Task: estimate the r2SCAN meta-GGA result for V2Co2GaSb in #122.
Answer: vibrational free energy (50 K) 41 meV/atom, vibrational free energy (100 K) 39 meV/atom, vibrational free energy (200 K) 26 meV/atom, vibrational free energy (298 K) 3 meV/atom, vibrational free energy (600 K) -108 meV/atom and vibrational free energy (1000 K) -314 meV/atom